DFT results

Mo3Ru4Zn (R-3m); optB86b-vdW (remark: doubtful: it includes the strain energy of another functional's geometry); formation energy: 0.13 eV/atom